Compound & Case & Theory & Remark & log10 k$_{des}$ (s⁻¹) at 200 °C & log10 k$_{des}$ (s⁻¹) at 300 °C & log10 k$_{des}$ (s⁻¹) at 400 °C \\
\hline
AlBr/Mo(111) & - & detailed balance with unit sticking on r2SCAN+rVV10//rev-vdW-DF2 & the same calculation in rev-vdW-DF2 missed its lab check on binding energies; some starts fell apart, so it may be short-lived & -28.5 & -20.7 & -15.3 \\
CH$_{2}$F$_{2}$/Ir(211) & - & detailed balance with unit sticking on rev-vdW-DF2 & this method missed its lab check on binding energies & 12.5 & 12.8 & 13.0 \\
Al(acac)(CH$_{3}$)$_{2}$(ads) on IrAl(110) terminated by a mixed Al/Ir layer & acac: acetylacetonate & detailed balance with unit sticking on r2SCAN+rVV10//rev-vdW-DF2 & the same calculation in rev-vdW-DF2 missed its lab check on binding energies; a bond is so stretched that an adsorbate may be little more than its pieces & -2.1 & 2.1 & 5.1 \\
CHCCHCCHCHO/Ru(0001) & - & detailed balance with unit sticking on rev-vdW-DF2 & this method missed its lab check on binding energies & -47.2 & -35.2 & -26.8 \\
Si$_{3}$H$_{8}$ adsorbate on Ru/Si-terminated RuSi(110) in the CsCl structure & - & detailed balance with unit sticking on r2SCAN+rVV10//rev-vdW-DF2 & the same calculation in rev-vdW-DF2 missed its lab check on binding energies; an adsorbate has partly split & -25.0 & -17.3 & -11.8 \\
NH$_{3}$ adsorbed at the Al-terminated γ-TiAl(110) surface & - & detailed balance with unit sticking on optB88-vdW//rev-vdW-DF2 & the same calculation in rev-vdW-DF2 missed its lab check on binding energies & 6.6 & 8.0 & 9.0 \\
cyclo[C(CHCH$_{3}$)CHCHCHCH]* on Si-terminated CoSi$_{2}$(111) & - & detailed balance with unit sticking on rev-vdW-DF2 & this method missed its lab check on binding energies & 1.6 & 4.5 & 6.6 \\
AlBrCl2 adsorbed on Al/Sc-terminated Al3Sc(111) & - & detailed balance with unit sticking on optB88-vdW//rev-vdW-DF2 & the same calculation in rev-vdW-DF2 missed its lab check on binding energies & -4.0 & -0.5 & 1.9 \\
SiF$_{3}$N(CH$_{3}$)$_{2}$(ads) on the mixed Mo–Si termination of tetragonal MoSi$_{2}$(110) & - & detailed balance with unit sticking on r2SCAN+rVV10//rev-vdW-DF2 & the same calculation in rev-vdW-DF2 missed its lab check on binding energies & 9.9 & 11.3 & 12.3 \\
atomic F adsorbed on Si-terminated ZrSi2(021) (axes c < a < b) & - & detailed balance with unit sticking on rev-vdW-DF2 & this method missed its lab check on binding energies & -42.0 & -32.1 & -25.2 \\
AlH2(hfac) adsorbed on Al-terminated θ-CuAl2(001) & hfac: hexafluoroacetylacetonate & detailed balance with unit sticking on optB88-vdW//rev-vdW-DF2 & the same calculation in rev-vdW-DF2 missed its lab check on binding energies & -11.8 & -6.4 & -2.6 \\
surface-bound AlH(CH$_{3}$)$_{2}$ on aluminum-terminated Al$_{3}$Ti(110) & - & detailed balance with unit sticking on optB88-vdW//rev-vdW-DF2 & the same calculation in rev-vdW-DF2 missed its lab check on binding energies; some starts fell apart, so it may be short-lived & 3.4 & 5.8 & 7.6 \\